r²SCAN predicts that TiNi15Al4 in P4/mmm (remark: the magnetic order is undecided) has a largest site-resolved magnetic moment of 0.37 μB, a magnetic polarization J of 0.18 T, an absolute DOS spin polarization at EF of 69 % and a magnetic energy difference ΔE = E_other − EFM (lowest-energy other order) of 1 meV per magnetic atom.

r²SCAN predicts that orthorhombic ZrVAl in Amm2 has a largest site-resolved magnetic moment of 2.05 μB, a magnetic polarization J of 0.00 T and an absolute DOS spin polarization at EF of 0.00 %.

r²SCAN gives triclinic Ag₈Zn₃CoSc₄F₂₈ in P1̄ (remark: the magnetic order is undecided) a largest site-resolved magnetic moment of 2.60 μB, a magnetic polarization J of 0.06 T and a magnetic energy difference ΔE = E_other − EFM (lowest-energy other order) of 0.0 meV per magnetic atom.

r²SCAN predicts that BaCu4O4 in P4/nbm (remark: the magnetic order is undecided) has a largest site-resolved magnetic moment of 0.37 μB, a magnetic polarization J of 0.18 T, an absolute DOS spin polarization at EF of 95 % and a magnetic energy difference ΔE = E_other − EFM (lowest-energy other order) of 0.0 meV per magnetic atom.